DFT results

| compound | symmetry | functional | remark | energy of mixing ΔE_mix (reference states: SnPt2Se6 and SnTi2Se6, both in space group R-3) [meV/atom] |
|---|---|---|---|---|
| PtTiSnSe6 | R3, No. 146 | r2SCAN+D3(BJ) | doubtful: the cell and its end members may not have kept one structure | 42.98 |